Calculated properties

[r2SCAN] Pd4VMo7N6 (P-6m2), (0001) surface: γ_surf = 1.43 J/m²
[r2SCAN+rVV10] Bi4Pt5Sc3 (P-43m): calculated band gap = 0.00 eV
[r2SCAN] Au5Be10Rh7 (Amm2): incompressibility = 190 GPa
[HSE06] Li3Cu2Al3Se6I2 (I-43m): calculated band gap = 2.95 eV
[r2SCAN+U] Ba2CrNi8O32Sr2V7 (P1): maximum local magnetic moment = 1.68 μB, magnetization = 0.00 T, ferromagnetic stabilization energy relative to the lowest competing magnetic order = -24 meV per magnetic atom
[HSE06] O18TeTl6W2 (P4_2/mnm): calculated band gap = 1.75 eV
[r2SCAN] Cl8GeH8S8Zn7 (P1): heat of formation = -0.77 eV atom⁻¹
[r2SCAN] GeLi2S4Zn (Pc): net spin moment = 0.00 μ_B/atom